Calculated properties

scalar-relativistic MP2 run on an isolated pair of neutral La and Lu atoms, lowest electronic state found, head-on collision, by centre-of-mass energy (remark: not checked against measurements; far from CCSD(T), as second order isn't enough) finished: classical turning point at 3 eV = 1.982 Å, classical turning point at 10 eV = 1.781 Å, classical turning point at 30 eV = 1.531 Å
DFT (r2SCAN) run on 4H-SiC (space group P63mc), Ar interstitial defect finished: nearest-neighbour Ar–C distance, charge state +2 = 1.75 Å, nearest-neighbour Ar–C distance, charge state +1 = 2.02 Å, nearest-neighbour Ar–Si distance, charge state 0 = 2.00 Å
harmonic transition-state theory on optB88-vdW//rev-vdW-DF2 run on reaction Mo((CH3)3CN)2(N(CH3)2)2* → Mo((CH3)3CN)2(CH3NCH2)(N(CH3)2)* + H* on Mo(110) precovered with 9.1 NH per nm², 1.75 nm² of surface per periodic cell (remark: the same calculation in rev-vdW-DF2 missed its lab check on clean surfaces' barriers; it may split as it lands; the layer rearranges into a higher form than its reference, and a lower one may exist; may be too fast, as any rise to the separated fragments isn't counted) finished: log10 k_f(200 °C) in s⁻¹ = -5.4, log10 k_f(300 °C) in s⁻¹ = -3.4, log10 k_f(400 °C) in s⁻¹ = -2.0
DFT (r2SCAN) run on α-Al2O3 (space group R-3c), Br on O's site, net spin 0 μB at charge +1 and 1 μB at charge 0 (remark: one charge is never the lowest (negative U); one vibration describes it poorly; one charge would lose its carrier to a band; such values missed their lab check) finished: Huang–Rhys factor for lattice relaxation after the charge-state change 0 → +1, evaluated in charge state +1 = 74, effective vibrational quantum ħΩ at charge +1 along the generalized coordinate Q between charge states +1 and 0 = 39 meV, effective vibrational quantum ħΩ at charge 0 along the generalized coordinate Q between charge states +1 and 0 = 34 meV, emission FWHM at 0 K for hole capture in charge state 0 = 0.67 eV
scalar-relativistic Hartree-Fock run on an isolated pair of neutral F and Se atoms, lowest electronic state found, relative to the separate atoms (remark: not checked against measurements) finished: potential energy of interaction with the atoms 0.45 Å apart = 850.4 eV, potential energy of interaction with the atoms 0.5 Å apart = 626.2 eV, potential energy of interaction with the atoms 0.6 Å apart = 363.7 eV, potential energy of interaction with the atoms 0.7 Å apart = 219.6 eV, potential energy of interaction with the atoms 0.8 Å apart = 128.5 eV, potential energy of interaction with the atoms 0.9 Å apart = 73.12 eV
ωB97X-D3(BJ) run on insertion reaction Zn(CH3)2 + SiCl2 → Zn(SiCl2CH3)(CH3) in the gas phase finished: charge on the zinc centre in the product by Hirshfeld partitioning = 0.42 e, charge on the silicon centre in the product by Hirshfeld partitioning = 0.19 e
rev-vdW-DF2 run on single Ru atom on free-standing ML 1H-TaS2 with one empty S column, at its adsorption site finished: electrons lost by Ru according to Bader charge analysis = -0.73 e, Hirshfeld spin population of Ru, N↑ − N↓ = 0.00 μB, total magnetic moment = 0 μB, nearest-neighbour Ru–Ta distance = 2.41 Å
ωB97M(2)//PBE0-D3(BJ) run on gas-phase reaction HfCl3(OH) → HfCl2(OH) + Cl (remark: not checked against measurements) finished: BDE_298 = 505.7 kJ mol⁻¹
scalar-relativistic PBE0 run on pair of neutral Ge and Pd atoms in vacuum, lowest state found, impact parameter b = 0, vs. E_cm (remark: not checked against measurements) finished: classical turning point at 1000 eV = 0.627 Å, classical turning point at 3000 eV = 0.454 Å
PBE0-D3(BJ) on r2SCAN+rVV10 geometries run on amorphous-phase Hf2Si2O5N2, reaction Hf-N + H2O → Hf-OH + H-N of one molecule with one Hf-N bond, one site selected for low TS energy, d(Hf–N) = 2.01 Å, attacked Hf with 3 O and 2 N neighbors, leaving N with 4 Hf, ∠Hf–N–Hf = 96°, 103°, 151° from the attacked bond (remark: a learned potential made the glass) finished: computed band gap E_g at Γ of the pristine host (no molecule present) = 4.85 eV, computed zone-center band gap of the supercell with the intact molecule next to the reaction site = 4.80 eV
PBE0-D3(BJ) run on gas-phase reaction Si(OMe)3(OEt) → Si(OMe)3 + OEt (remark: not checked against measurements) finished: BDE_298 = 488.0 kJ mol⁻¹, molar reaction entropy Δ_rS_m at 298 K and 1 bar = 198 J/(mol K)
DFT-PBEsol run on cubic Li2IrGa (space group F-43m), r2SCAN-optimized geometry finished: specific Sharvin conductance, (001) plane = 0.749 ×10¹⁵ S/m², specific Sharvin conductance, (110) plane = 0.728 ×10¹⁵ S/m², specific Sharvin conductance, (111) plane = 0.717 ×10¹⁵ S/m²